[rVV10] Pt3S2Se2Te2 (space group Cm) (remark: doubtful: it relaxed to a cell whose proportions differ from the given one's by over 8%): average DOS within approximately ±0.4 eV of the Fermi level = 0.323 states/eV per atom
[HSEsol] CoSn4 (space group Ccce, No. 68), (110) surface plane, film thickness 10.9 Å: work function = 4.28 eV
[MS1] Fe3Si4 (space group C2/m, No. 12), (010) surface plane, film thickness 9.0 Å: work function = 4.55 eV
[PET-OMAD-S (machine-learned potential)] IrPdRu (space group P3m1, No. 156), (11-20) surface plane, film thickness 4.1 Å: surface energy per unit area = 2.74 J/m2
[N12] Cu3Ni8 (space group C2/m, No. 12), neutral N at an interstitial site (N(i)), 33-atom host supercell, Ni-rich regime (remark: doubtful: it includes the strain energy of another functional's geometry): formation enthalpy = 0.39 eV
[r2SCAN] Fe2NiPt (space group R-3m, No. 166), (11-20) surface plane, film thickness 7.8 Å: work function = 4.46 eV
[LDA] CoNi2Si5V (space group Imm2, No. 44), (010) surface plane, film thickness 5.7 Å: theoretical bandgap energy = 0.00 eV
[PBEsol] Lu4O9Sr3 (space group R3, No. 146), Er incorporated on the Lu sublattice (Er(Lu)) (site 1 of 4), 1 of 8 replaced: total spin magnetic moment of the cell = 3 μB, highest spin moment of any atom = 2.858 μB
[r2SCAN] Ca2Se4Si (space group Cmmm, No. 65): bulk modulus K = 44 GPa
[PBEsol] Ag3Cu7 (space group Pmmm, No. 47): mean atomic volume = 13.0 Å³ per atom
[LDA] NbS (space group P-3m1, No. 164), Bi incorporated on the Nb sublattice (Bi(Nb)), 1 of 18 replaced (remark: doubtful: it includes the strain energy of another functional's geometry): energy of substitution = 4.95 eV
[r2SCAN+D3(BJ)] AsCaK (space group P4/nmm, No. 129): theoretical largest eigenvalue gap in the neighborhood of the Fermi level = 1.905 eV, theoretical energy separation between the highest filled and lowest empty states = 1.905 eV
[HSE06] C7HfNb2Ta4 (space group C2/m, No. 12), neutral missing Ta atom (V(Ta)) (site 2 of 2), 28-atom cell, μi = μi(pure element) (remark: doubtful: it includes the strain energy of another functional's geometry): formation enthalpy = 5.02 eV
[HSE06] Al7Ni (space group Fm-3m, No. 225), neutral missing Ni atom (V(Ni)), calculated in a cell of 64 atoms (remark: doubtful): average DOS within approximately ±0.4 eV of the Fermi level = 0.369 states/eV per atom
[PBEsol] CsTe2Ti (space group C2/c, No. 15), (001) surface plane, film thickness 5.9 Å: highest spin moment of any atom = 0.849 μB
[PBEsol] MgScCu2 (space group Fm-3m), Cd substituting for Mg, 1 in 8: energy of substitution = -0.04 eV
[HSE06] AlCV2 (space group R3m, No. 160), (11-20) surface plane, film thickness 5.8 Å: average DOS within approximately ±0.2 eV of the Fermi level = 0.373 states/eV per atom
[r2SCAN] HfMo2N4Ti (space group C2/m, No. 12): minimum distance between any two atoms = 2.140 Å
[MS-PBEl] AsGa3PSb (space group Pmn2_1, No. 31), Pb incorporated on the Ga sublattice (Pb(Ga)) (next to 1 As, 2 P and 1 Sb), 1 of 12 replaced (remark: doubtful: it includes the strain energy of another functional's geometry): energy of substitution = 1.54 eV
[SOGGA] Au2PtSn3 (space group R-3c, No. 167), In incorporated on the Sn sublattice (In(Sn)), 1 of 12 replaced: average DOS within approximately ±0.4 eV of the Fermi level = 0.395 states/eV per atom
[r2SCAN] wolframite-type NbO4Sc (space group P2/c, No. 13), Ca incorporated on the Sc sublattice (Ca(Sc)), 1 of 4 replaced: unit-cell edge length a = 4.898 Å, length of lattice vector b = 5.709 Å, c-axis length = 5.157 Å, ⟨dNN⟩ (dopant site, 6-fold coordination) = 2.296 Å, per-atom volume change ΔV/V0 = 3.191 %
[PBEsol] Co4Fe3Mn5Si4 (space group P-43m, No. 215) (remark: doubtful): mean atomic volume = 10.6 Å³ per atom
[PET-OMat-S (machine-learned potential)] Au2PdSn4 (space group C2/m, No. 12), (010) surface plane, film thickness 4.2 Å: surface energy per unit area = 0.55 J/m2
[PBEsol] Se2Te, Ga incorporated on the Te sublattice (Ga(Te)) in a sheet, 1 of 16 replaced: energy of substitution = -0.66 eV